With r²SCAN+rVV10, we obtain for Cl adsorbed on clean Ag(111), coverage 4.6 nm⁻² (0.86 nm² cell) (remark: from a provisional projection) a mean Cl-Ag ICOHP (added Cl bonded to 3 Ag, in an fcc hollow) of -0.94 eV and a mean Cl-Ag bond order ICOBI (added Cl bonded to 3 Ag, in an fcc hollow) of 0.15.